First-principles data

| Crystal | Space group | Theory | Result |
|---|---|---|---|
| monoclinic LiAg3O4 | P2_1/c, monoclinic | r²SCAN | shear modulus 25 GPa; elastic modulus 66 GPa |
| Nb4CoGa | Pm | r²SCAN | computed band gap 0.0 eV |